the O₂Si(100) surface [P4₂/mnm] (rutile form, slab 16.7 Å thick, relaxed with (1×1) periodicity, cleavage between atomic layers separated by 0.47 Å, top and bottom terminated by O) was studied in r2SCAN (remark: may be a surface state), where its binding energy of the highest occupied state relative to the vacuum level equals 8.90 eV.

Within r2SCAN, the recoil ejection of HfF from the surface of a-HfO₂, initially bare, with O swapped for 2 F at 0.8 nm⁻² (outward-normal kick to the whole HfF group incl. shared ligands, 5 Hf-O and 1 F-Hf bonds to the surface, Hf 1.08 Å below the highest atom, 1.19 nm² cell, 0 K) (remark: a learned potential made the glass; on a coarse k-mesh that may miss the band edges) is found to have a calculated slab E_g before the momentum kick of 4.40 eV.